Calculated properties

* AlNiRh2 [P4/mmm, #123]: DFT-r2SCAN unscreened plasma energy of free electrons 2.95 eV, least unscreened plasma energy over polarisations 2.44 eV, lowest plasmon 19.33 eV, plasmonic quality −ε1/ε2 at 633 nm 0.17, sunlight absorbed by an opaque piece 37 %, daylight through a 10 nm film 18 %
* Au2ScSr [P4/mmm, #123]: DFT-r2SCAN unscreened plasma energy of free electrons 4.78 eV, least unscreened plasma energy over polarisations 3.93 eV, lowest plasmon 11.44 eV, plasmonic quality −ε1/ε2 at 633 nm 0.27, sunlight absorbed by an opaque piece 42 %, daylight through a 10 nm film 47 %